| Formula | Space group | System | Theory | Remark | Result |
|---|---|---|---|---|---|
| trigonal Nb₃TiC₂Ge₂ | P3m1, no. 156 | - | r²SCAN+SOC | - | density of electronic states g(E) within roughly 0.2 eV on either side of the Fermi level 0.462 states/eV per atom |
| monoclinic ordered Ge₀.₅Si₂Sn₀.₅C₂ | Cm, no. 8 | neutral carbon-site vacancy (4-fold site), 30-atom supercell, elemental reference states | PBEsol | doubtful: the cell isn't fully relaxed | E_form 3.2 eV |
| monoclinic Ti₂Co₃Ir₂Pt | C2/m, no. 12 | - | MACE-MPA-0 (machine-learned potential) | - | vt (polycrystal) 3.052 km s⁻¹; Debye temperature from elastic constants 425.2 K |
| tetragonal RhPt₂Zn₄ | I4/mmm, no. 139 | neutral rhodium-site vacancy, 28-atom supercell, elemental reference states | PET-OMat-S (machine-learned potential) | doubtful: it relaxed to a cell whose proportions differ from the given one's by over 8% | E_form 1.2 eV |
| L12 NbRu3 | Pm-3m | Zr substituting for Ru, 1 in 24 | r²SCAN | - | density of electronic states g(E) within roughly 0.4 eV on either side of the Fermi level 1.038 states/eV per atom |
| orthorhombic SrAs | Immm, no. 71 | (100) surface plane, t_film = 6.9 Å | HISS | - | valence band maximum below the vacuum level 3.2 eV |
| cubic Pd₇Ag | Fm3̄m, no. 225 | neutral silver-site vacancy, supercell size: 32 atoms | WC | - | density of electronic states g(E) within roughly 0.4 eV on either side of the Fermi level 1.426 states/eV per atom |
| triclinic ordered Zr₁.₅Ti₀.₅Ta₃Si₄ | P1, no. 1 | - | r²SCAN | - | average distance between Zr and its 12 nearest neighbours 3.011 Å |
| double perovskite Ba₂HoTaO₆ | - | - | PBEsol | - | volume per atom 15 Å3/atom |
| cubic WMn₂ | Fd3̄m, no. 227 | - | vdW-DF2 | - | density of electronic states g(E) within roughly 0.4 eV on either side of the Fermi level 1.297 states/eV per atom |
| CaNi4Sn2 | I4/mcm | (101) surface, 8.1 Å film | r²SCAN+rVV10+SOC | doubtful: it includes the strain energy of another functional's geometry | E_surf 1.6 J m-2 |
| BaInGe | P3m1 | (11-20) surface, 6.8 Å film | r²SCAN | - | average nearest-neighbor distance ⟨dNN⟩ 2.932 Å; slab thickness between the outermost nuclei 4.846 Å; minimum nearest-neighbour distance 2.619 Å |